mBEEF gives the NiO6V2(010) surface (Amm2) (slab thickness = 10.7 Å) a largest single-site spin moment (m_max) of 1.667 μ_B.
HISS predicts that Ba2LaRuS6 (Fm-3m) (remark: not the ground state) has a largest single-site spin moment (m_max) of 2.098 μ_B.
DD-r2SCANH predicts that S-site As (next to 2 Ac, 3 Na and 1 Y) in AcNa2S4Y (P2/m) (1-in-16 replacement) (remark: doubtful: differences from other cells or methods may come from unequal k-meshes, smearings or other settings) has a largest single-site spin moment (m_max) of 0.362 μ_B.
r2SCAN meta-GGA predicts that TlCuMnSe2 (I-4m2) (remark: not the ground state) has a largest single-site spin moment (m_max) of 4.330 μ_B.
HISS predicts that 1T-S2V has a largest single-site spin moment (m_max) of 1.204 μ_B.
HSE06 hybrid DFT gives the (100) surface of BaCoAuP (P4/nmm) (7.6 Å film) (remark: doubtful: a missing or small moment may come from starting with too little spin, or none) a largest single-site spin moment (m_max) of 0.000 μ_B.
HISS gives the MoO4Zr(110) surface (I4_1/amd) (slab thickness = 3.5 Å) a largest single-site spin moment (m_max) of 1.285 μ_B.
DFT-LDA predicts that Sn-site Mg in L12 Pd3Sn (Pm-3m) (1-in-8 replacement) has a largest single-site spin moment (m_max) of 0.000 μ_B.
HSE06 hybrid DFT gives the (10-11) surface of MgMn2F6 (R-3) (9.2 Å film) a largest single-site spin moment (m_max) of 4.370 μ_B.
DFT (PBEsol) predicts that the (10-10) surface of Zr3CoAl3Sn2 (P-62m) (6.0 Å film) has a largest single-site spin moment (m_max) of 0.000 μ_B.
HSE06 hybrid DFT gives Fe2MnNi12Pt (I4/mmm) a largest single-site spin moment (m_max) of 4.004 μ_B.
DFT (PBEsol) predicts that the Cl6PuRb2(10-10) surface (P-3m1) (slab thickness = 18.8 Å) has a largest single-site spin moment (m_max) of 3.947 μ_B.
HLE17 gives AgCr2CuS6Sb (C2) a largest single-site spin moment (m_max) of 3.276 μ_B.
HISS gives a sheet of NiV2F12 (P-1) (1 layer) a largest single-site spin moment (m_max) of 1.812 μ_B.
mTASK predicts that GeI6Mn2 (P-31m) (remark: not the ground state) has a largest single-site spin moment (m_max) of 4.653 μ_B.
rev-vdW-DF2 gives CdMnBr4 (R-3m) a largest single-site spin moment (m_max) of 4.415 μ_B.
HISS gives PSU (P4/nmm) a largest single-site spin moment (m_max) of 1.852 μ_B. In the lab, it shows an ordered moment of 1.6 μB (ZrSiS type, for U).
r2SCAN+rVV10 gives the FeIO6Rb(11-20) surface (P312) (slab thickness = 10.1 Å) (remark: doubtful: the run may have ended in a false, metastable or unconverged electronic or spin state) a largest single-site spin moment (m_max) of 3.291 μ_B.
HSE06 hybrid DFT gives the BiFeO6Pb2(010) surface (C2/m) (slab thickness = 8.5 Å) (remark: not the ground state) a largest single-site spin moment (m_max) of 4.151 μ_B.
PBEsol+U predicts that BaCo2F6 (P-31m) has a largest single-site spin moment (m_max) of 2.785 μ_B.
HSE06 hybrid DFT gives the MoNiO4(110) surface (Cmcm) (slab thickness = 9.4 Å) a largest single-site spin moment (m_max) of 1.755 μ_B.
DFT (PBEsol) gives the MgNd2Ni2(100) surface (P4/mbm) (slab thickness = 3.7 Å) (remark: doubtful: the result may have an error that comes from the set-up or the analysis) a largest single-site spin moment (m_max) of 3.305 μ_B.
mBEEF gives O-site Br (1-fold site) in BaO8TiV2 (P-3m1) (1-in-24 replacement) (remark: doubtful: the run may have ended in a false, metastable or unconverged electronic or spin state) a largest single-site spin moment (m_max) of 0.711 μ_B.
MGGAC gives MnCO3 (P2/c) (remark: not the ground state) a largest single-site spin moment (m_max) of 4.614 μ_B. In the lab, MnCO3 (calcite, R-3c) shows an ordered moment of 5 μB (for Mn).